formula & space group & theory & formation energy [eV per atom] & measured \\
\hline
B$_{12}$CsSb$_{6}$Ti$_{9}$ & P$\bar{3}$1m, #162 & r²SCAN & -0.81 & - \\
Na3CuNb4O12 & P-1 & r²SCAN & -2.58 & - \\
GeLi$_{2}$Se$_{4}$Zn & I$\bar{4}$, #82 & r2SCAN+rVV10 & -0.89 & - \\
TlHf2GeTe2 & P63/mmc & r2SCAN+rVV10 & -0.67 & - \\
YRu2Si2 & I4/mmm & r²SCAN & -0.97 & - \\
LiAl5O2N4 & P2/m & r²SCAN & -2.06 & - \\
ZrTiO$_{4}$ (zirconium titanate) & I$\bar{4}$m2, #119 & r2SCAN+rVV10 & -3.52 & ZrTiO4 (Pbcn): formation enthalpy -2024.1 kJ/mol (298 K) \\
BiMg2V3O12 & C2/c & r2SCAN+U & -2.27 & - \\
Ba$_{2}$Bi$_{3}$La$_{2}$ & R$\bar{3}$m, #166 & r2SCAN+rVV10 & -1.08 & - \\
triclinic rubidium niobate & - & r²SCAN & -2.71 & - \\
Lu5GaTe4 & I4/m & r²SCAN & -1.23 & - \\
AgF$_{12}$KV$_{2}$ & R$\bar{3}$, #148 & r²SCAN & -2.83 & - \\
MgZn4Te5 & I-4 & r2SCAN+rVV10 & -0.62 & - \\
AgMg$_{2}$S$_{4}$Sc & Cmmm, #65 & r²SCAN & -1.52 & - \\
Au$_{2}$CuZn & Fm$\bar{3}$m, #225 & r²SCAN & -0.15 & - \\
BBeCo$_{47}$Si$_{23}$ & Pm, #6 & r²SCAN & -0.30 & - \\
Ni2InSn2Sb & R-3m & GGA-PBEsol & -0.19 & - \\
BaPtGa & P-6m2 & r²SCAN & -0.83 & - \\
Ba$_{2}$CuP & P6$_{3}$/mmc, #194 & r2SCAN+rVV10 & -0.68 & - \\
RbHfZr2TaN5 & R3m & r²SCAN & -1.52 & - \\
Th13O14Te12 & P-3m1 & r2SCAN+rVV10 & -2.80 & - \\
K$_{2}$AlF$_{5}$ (potassium pentafluoroaluminate) & P4/mmm, #123 & r²SCAN & -3.52 & - \\
CdMgS$_{4}$Si & I$\bar{4}$, #82 & r2SCAN+rVV10 & -1.03 & - \\
Ga$_{2}$NaRh$_{3}$ & P$\bar{3}$m1, #164 & r²SCAN & -0.41 & - \\
Ge$_{2}$Te$_{6}$Zn$_{3}$ & P3m1, #156 & r2SCAN+rVV10 & -0.21 & - \\
Fe$_{4}$MnSi$_{2}$Ti & R$\bar{3}$m, #166 & r²SCAN & -0.34 & - \\
Be$_{2}$InLiSe$_{4}$ & I$\bar{4}$, #82 & HSE & -0.94 & - \\
Cs2Pb2O3 & I41/a & HSE & -1.15 & - \\
ZnV$_{2}$O$_{6}$ (zinc metavanadate) & Cmce, #64 & r²SCAN & -2.33 & - \\
CuHf$_{3}$N$_{3}$Se$_{2}$ & R$\bar{3}$m, #166 & r²SCAN & -1.56 & - \\
K$_{4}$S$_{14}$Ti$_{3}$ & C2/c, #15 & r2SCAN+rVV10 & -1.08 & - \\
LiReO4 & C2/m & r²SCAN & -1.99 & LiReO4 (phase not stated): formation enthalpy -253.4 kcal/mol (298 K) \\